First-principles data

Calculations on the In_Si–B_Si complex in elemental silicon (charge -1, C3v symmetry) with PBEsol at r2SCAN's lattice yield a mean distance from B to 3 Si neighbours (for the defect's B, 64-site cell, one k-point) of 2.032 Å.

With ωB97M-V//ωB97X-D3(BJ), we obtain for the dissociation of CHClI into CHCl and I in the gas phase (remark: not checked against measurements; a ground state's spin is unsure) a bond dissociation energy at 0 K of 2.24 eV.

With optB88-vdW//r2SCAN+rVV10, we obtain for the reaction C2H5* + H2 → C2H6 + H* at a full inhibitor layer of iodoethane (bound by EtI + H* → C2H5* + HI; 4.5 per nm²) on amorphous Al2O3 with 7.2 OH per 100 Å² of surface (1.11 nm² cell) (remark: r2SCAN+rVV10 missed its lab check on layers' densities and losses; one patch of a glass that a learned potential made; the slab has a lower form) an activation barrier (from the adsorbed state) of 3.48 eV, a transition-state energy (relative to the separated reactants) of 3.31 eV and a reaction energy (from the separated reactants to the separated products) of -0.95 eV.

Calculations on the reaction Ru(Me-amd)2(CO)2* + O* → Ru(Me-amd)(CO)2* + CH3NC(CH3)(O)NCH3* on Ru(10-11) (Me-amd: N,N'-dimethylacetamidinate) with optB88-vdW//rev-vdW-DF2 (remark: the same calculation in rev-vdW-DF2 missed its lab check; the saddle is only one stage's, and another may be higher; DFT didn't follow the whole path) yield an activation barrier from the separately adsorbed reactants of 1.80 eV.

With TASK on r2SCAN geometries, we obtain for InP (F-43m) with a substitutional tellurium concentration of 1.2×10²¹ cm⁻³ (6.25% of the phosphorus sublattice) (periodic array of neutral dopants, at the undoped r2SCAN+rVV10 lattice, no spin-orbit coupling) (remark: not checked against measurements) a shift on doping of the lowest level into which the conduction band edge splits of -0.094 eV, a spectral weight of the lowest level into which the conduction band edge splits of 90 %, a shift on doping of the second-lowest level into which the conduction band edge splits of 0.552 eV and a spectral weight of the second-lowest level into which the conduction band edge splits of 9 %.

With PBEsol with a finer k-mesh on r2SCAN+rVV10 geometries, we obtain for a ferroelectric o-phase (Pca21) Hf0.5Zr0.5O2 (001) layer between two grounded Zr (0001) contacts (8 cation planes thick, ordered alloy, hcp Zr strained to fit the film, abrupt single-domain model, polarization counted from cubic fluorite) (remark: the same calculation in HSE06 missed its lab check; the electrode is strained by up to 6.6%; an electrode reconstructed) an electron barrier (interface that the polarization points away from) of 0.72 eV, an electron barrier (interface that the polarization points toward) of 1.16 eV, a hole barrier (interface that the polarization points away from) of 3.32 eV and a hole barrier (interface that the polarization points toward) of 2.88 eV.

With harmonic transition-state theory on r2SCAN+rVV10//rev-vdW-DF2, we obtain for SiF3* → SiF2* + F* on the Si-terminated NbSi2(10-12) surface (remark: the same calculation in rev-vdW-DF2 missed its lab check on barriers) a log10 of the forward rate constant in s⁻¹ (200 °C) of 10.3, a log10 of the forward rate constant in s⁻¹ (300 °C) of 10.6, a log10 of the forward rate constant in s⁻¹ (400 °C) of 10.9 and a log10 of the backward rate constant in s⁻¹ (300 °C, per site at unit coverages) of 12.8.

Calculations on the etch step (*N)2(*NH)SiF + H2O(g) → (*N)(*NH)SiF(OH) + *NH (H2O breaking the Si-N back bond (to *N)) on β-Si3N4(0001) slab capped with 6.0 OH/nm² and 6.0 NH/nm² (1.50 nm² cell) with r2SCAN+rVV10 (remark: the saddle covers only a later part of the step; the saddle may be that of another motion; the surface is metastable, as it has a lower form) yield a Si-O distance at the transition state (a bond that the reaction forms) of 1.75 Å, a N-H distance at the transition state (a bond that the reaction forms) of 1.03 Å, a O-H distance at the transition state (a bond that the reaction breaks) of 2.86 Å, a Si-N distance at the transition state (a bond that the reaction breaks) of 1.93 Å and a lower bound on the transition state's imaginary frequency of 411 cm-1.

Calculations on an O atom (bonded to 2 In and 1 Ga; to 3 In and 1 Ga without the defect; 2.34 Å from the defect) at an O vacancy holding two H (charge 0; as two H on metals; the missing O was bonded to 2 In and 1 Ga; nearest metals Ga at 1.8 Å, In at 2.3 Å, Zn at 2.8 Å, In at 2.9 Å and Zn at 3.5 Å) in amorphous InGaZnO4 (cooled at 270 K/ps) with HSE06 on r2SCAN geometries (remark: such values missed their lab check; a learned potential made the glass; includes a lasting rearrangement of the glass) yield a quadrupole coupling C_Q of ¹⁷O of 5.56 MHz.

Calculations on the Ni_i defect in zinc-blende SiGe [No. 216] (an ordered alloy, charge 0) with r2SCAN meta-GGA (remark: such values missed their lab check; one k-point can split like atoms by about 0.3 eV; the frozen core may make Si's shifts 10 to 20% too large) yield an initial-state Si 2p binding-energy shift from the perfect crystal (mean over 3 atoms 2.3 Å from the defect's centre) of -0.02 eV, an initial-state Si 2p binding-energy shift from the perfect crystal (one atom 3.3 Å from the defect's centre) of 0.02 eV, an initial-state Si 2p binding-energy shift from the perfect crystal (mean over 3 atoms 3.9 Å from the defect's centre) of -0.02 eV, an initial-state Si 2p binding-energy shift from the perfect crystal (mean over 2 atoms 4.5 Å from the defect's centre) of 0.07 eV and an initial-state Si 2p binding-energy shift from the perfect crystal (one atom 4.6 Å from the defect's centre) of 0.06 eV.

Calculations on the reaction O-H* + AlMe2(OiPr) → O-AlMe(OiPr)* + CH4 (first ligand exchange) on monoclinic ZrO2(001) ALD starting surface with 7.5 bridging hydroxyls (OH) per nm² (1.07 nm² cell) with ωB97M-V//r2SCAN+rVV10 (remark: not checked against measurements) yield an adsorption energy before reaction (negative if bound) of -2.80 eV, a reaction energy (from the separated reactants to the separated products) of -2.69 eV, a reaction energy (from the separated reactants to the separated products, at the best site found) of -4.28 eV, a reaction energy (from the separated reactants to the adsorbed products, before desorption) of -2.89 eV and a desorption energy of the gaseous product of 0.19 eV.

With B2GP-PLYP-D3(BJ)//ωB97X-D3(BJ), we obtain for gaseous ZnI2 (name: zinc diiodide) (remark: not checked against measurements; probably a little low, as the bonds to iodine come out too short) a vertical electron affinity of 0.38 eV and an anion vertical detachment energy of 2.26 eV.

Calculations on gaseous RuH2 (name: ruthenium dihydride) with B2GP-PLYP-D3(BJ)//ωB97X-D3(BJ) (remark: not checked against measurements) yield a vertical ionization energy of 8.35 eV, an adiabatic ionization energy (the cation is rearranged) of 7.34 eV, a vertical electron affinity of 0.34 eV, an adiabatic electron affinity of 0.98 eV and an anion vertical detachment energy of 1.97 eV.

Calculations on interstitial hydrogen in amorphous indium zinc oxide (In:Zn = 1:5) (150-atom sample no. 3, Fermi level at the conduction band minimum, against ½H2) with r2SCAN meta-GGA (remark: a learned potential made the glass; the activation energy is too high, to judge by measurements) yield a lowest formation energy plus long-range migration barrier (charge +1) of -0.06 eV.

With B3LYP-D4/C-PCM, we obtain for the second transition state in the aqueous cleavage of the Si-O bond of Si(OH)3-OHf(OH)3 (a cluster model of a silicate of Hf) by HF (3 further explicit waters, etchant at 1 mol/L, associative path; at this point: 2 H transfers) a Si-O distance (bond to the leaving group) of 1.718 Å and a magnitude of the imaginary frequency of 522 cm-1.

With RPBE//rev-vdW-DF2, we obtain for the reaction ScBr3* + AlI2* → AlBrI2* + ScBr2* on Al/Sc-terminated Al3Sc(111) (remark: this method puts whole depositions too far uphill) a reaction energy (each species adsorbed separately) of 0.70 eV.